Computed values

detailed balance with unit sticking on rev-vdW-DF2 predicts that I* on Hf/N-terminated HfN(100) (remark: this method missed its lab check on binding energies; the program warned about an electronic state) has a log10(k_des/s⁻¹) at 200 °C of -25.3, a log10(k_des/s⁻¹) at 300 °C of -18.5 and a log10(k_des/s⁻¹) at 400 °C of -13.7.

r2SCAN gives Y2RhSi3 (P63/mmc) (r2SCAN structure) a ⟨vF⟩ of 5.07 ×10⁵ m/s.